With PBE, we obtain for trigonal Hg2Zn2S3Se in P3m1 a GH of 20.44 GPa, a VRH-averaged elastic modulus E of 54.64 GPa, a second-order elastic constant C11 of 80.78 GPa, a second-order elastic constant C12 of 43.28 GPa and a second-order elastic constant C13 of 37.66 GPa. Calculations on Li2TaNbO6 in R3 with PBEsol yield a GH of 76.83 GPa, a VRH-averaged elastic modulus E of 190.2 GPa, a second-order elastic constant C11 of 213.8 GPa, a second-order elastic constant C12 of 56.65 GPa, a second-order elastic constant C13 of 75.57 GPa and a second-order elastic constant C33 of 252.4 GPa. Calculations on monoclinic HfTaZr2Ti4Si8 in Cm with PET-OMat-S (machine-learned potential) yield a GH of 92.49 GPa, a VRH-averaged elastic modulus E of 229.7 GPa, a maximum phonon frequency at Γ (simulation cell) of 438.7 cm-1 and a mixing enthalpy with respect to Pm HfZrTi2Si4 and Pm TaZrTi2Si4 of 1.585 meV atom⁻¹. With PET-OMat-S (machine-learned potential), we obtain for orthorhombic Fe-Co-Ni compound Fe3Co4Ni in Amm2 a GH of 77.86 GPa, a VRH-averaged elastic modulus E of 163.5 GPa, a maximum phonon frequency at Γ (simulation cell) of 283.9 cm-1 and a mixing enthalpy with respect to Amm2 Fe3Co5 and Amm2 Fe3Ni5 of 0.126 meV atom⁻¹. Calculations on Ti3Pt3Ge2Si in P3m1 with PET-OMat-S (machine-learned potential) yield a GH of 59.51 GPa, a VRH-averaged elastic modulus E of 158.7 GPa, a second-order elastic constant C11 of 251.2 GPa, a second-order elastic constant C12 of 120.1 GPa, a second-order elastic constant C13 of 105.9 GPa and a second-order elastic constant C33 of 264.5 GPa. Calculations on tetragonal Fe-Co-Al-Ga compound Fe4Co6AlGa in I4/mmm with PET-OMat-S (machine-learned potential) yield a GH of 83.66 GPa, a VRH-averaged elastic modulus E of 216.1 GPa, a maximum phonon frequency at Γ (simulation cell) of 328.2 cm-1 and a mixing enthalpy with respect to P4/mmm Fe2Co3Al and P4/mmm Fe2Co3Ga of -0.146 meV atom⁻¹. Calculations on Ga4AlAs3PSb in Cm with SevenNet-l3i5 (machine-learned potential) yield a GH of 30.29 GPa, a VRH-averaged elastic modulus E of 77.88 GPa, a maximum phonon frequency at Γ (simulation cell) of 384.0 cm-1, a mixing enthalpy with respect to Cm Ga4AlAs4Sb and Cm Ga4AlP4Sb of -5.030 meV atom⁻¹, a ν_VRH of 0.286 and a Vickers hardness (empirical model) of 4.573 GPa. With r2SCAN, we obtain for CaMg3H8 in Immm a GH of 26.42 GPa, a VRH-averaged elastic modulus E of 66.97 GPa, a maximum phonon frequency at Γ (simulation cell) of 1491 cm-1, a mixing enthalpy with respect to P42/mnm MgH2 and P42/mnm CaH2 of 17.62 meV atom⁻¹, a ν_VRH of 0.267 and a polycrystalline longitudinal sound velocity of 7.493 km s⁻¹.